First-principles data

Task: estimate the hybrid DFT (HSE06) result for TlAsO₂ (Pbcm).
Answer: calculated VBM–CBM gap 3.22 eV

Q: What does r²SCAN+rVV10 give for BiV₄O₈(AsO₄)₃(0 0 1) (P4̄) (remark: the crystal distorts in a learned potential)?
A: The semilocal ionization energy is 8.88 eV and the EA (semi-local DFT) is 7.43 eV.